We ran DFT-r2SCAN on AlPSe₄ (space group I4̄) and found that its bulk modulus is 22 GPa.